Formula	Space group	Theory	Formation energy per atom [eV/atom]
La4Sn3	I-43d	r2SCAN meta-GGA	-0.93
Cr3Ni5	Cmmm	r2SCAN meta-GGA	0.03
wadeite-type Rb2HfSi3O9	-	r2SCAN meta-GGA	-3.09
Zr4InAlC2	P-6m2	r2SCAN meta-GGA	-0.79
Ca3Cu3Zn	Cmcm	r2SCAN meta-GGA	-0.16
YRhIr2Ga4	R-3m	r2SCAN meta-GGA	-0.68
ScZrGa2	Amm2	r2SCAN meta-GGA	-0.69
C15 CaNi2	-	r2SCAN meta-GGA	-0.12